DFT results

V_O plus 2 N replacing 2 neighboring O, near the a-HfO₂/a-In₃GaZn₂O₈ heterointerface, depth in a-In₃GaZn₂O₈ = 0.5 Å, relative to interface 1 / HISS (remark: one site in one model; a lower structure may be missing; the defect moves or rebonds away from this site; a nearby site is lower; a lower state of another sort isn't counted; not checked against measurements) / reaction energy for passivation with N₂ and O₂ molecules as sources and sinks of atoms (negative if exothermic), E_F at mid-gap of amorphous In₃GaZn₂O₈ 5.69 eV
reaction HfO⁺(g) → Hf⁺(g) + O(g) / ωB97M-V//ωB97X-D3(BJ) (remark: not checked against measurements; includes a large, rough spin-orbit shift; spin-contaminated; an atom's spin-orbit lowering may be too small) / dissociation energy at 0 K 6.67 eV
pair of neutral Zr and Cs atoms in vacuum, lowest potential curve found, separated-atom asymptote set to zero / scalar-relativistic r²SCAN (remark: not checked against measurements) / E_int at R = 0.35 Å 8448.6 eV / E_int at R = 0.4 Å 5800.7 eV / E_int at R = 0.45 Å 4168.4 eV / E_int at R = 0.5 Å 3101.5 eV / E_int at R = 0.6 Å 1790.9 eV / E_int at R = 0.7 Å 1047.9 eV
the reaction MoO2(NH2)Br* → MoO2(NH)Br* + H* on Mo/N-terminated β-Mo2N(001) / rev-vdW-DF2 / N–H distance in the transition state, breaking bond 1.49 Å / ν‡ (magnitude of the imaginary frequency, fixed slab) 1340 cm-1 / net charge on the adsorbate at the saddle point (Bader partitioning) -1.72 e / ΔE_ZPE‡ for the forward reaction -0.21 eV